Simulation summary

compound	space group	method	result
tetragonal Li2CaF4	#97	r2SCAN+rVV10	bulk modulus B0 72 GPa
monoclinic Cs3LiAg2Bi2	#12	r2SCAN meta-GGA	magnetic moment per atom 0.0 μB per atom